{"compound": "Cu(111) (clean surface)", "system": "surface Cu atom (bonded to 9 Cu, and to Zn of the adsorbate; level with the adsorbate-free surface's top heavy atom; one of 3 alike) beside reacted ZnMe2 (split into CH3Zn (on Cu) and CH3 (on Cu)), coverage 1.14 per nm²", "method": "RPBE ΔSCF on r²SCAN+rVV10 geometries", "remark": "its lab check passed, but had no case like this; other products may be lower", "core-level Cu 2p3/2 binding energy (from the Fermi level, calibrated to one measured line) [eV]": 932.75, "core-level Cu 2p3/2 binding-energy shift (relative to the substrate's own line) [eV]": -0.06}
{"compound": "F atom loss from gaseous Ta(CF3)F4 to form Ta(CF3)F3", "method": "PBE0-D3(BJ)//ωB97X-D3(BJ)", "remark": "not checked against measurements", "bond dissociation energy at 0 K [eV]": 5.81}
{"compound": "surface reaction CH3OH_ads → CH3_ads + OH_ads over Ru(10-15)", "method": "RPBE//rev-vdW-DF2", "remark": "not checked against measurements", "reaction energy (each species adsorbed separately) [eV]": -1.27}
{"compound": "one N atom replacing one O atom in amorphous Ga-Zn oxide (Ga:Zn atomic ratio 1:5)", "system": "at an O site originally bonded to Ga at 1.82 Å, Ga at 1.84 Å, Zn at 1.98 Å", "method": "HSE06", "remark": "a learned potential made the glass; not checked against measurements, and a related check on crystals missed; a single hole may be bound too weakly; one site in one model", "transition level below conduction band (+1/0) [eV]": 2.36, "transition level below conduction band (0/-1) [eV]": 1.26, "transition level above valence band (+1/0) [eV]": 0.15, "transition level above valence band (0/-1) [eV]": 1.25}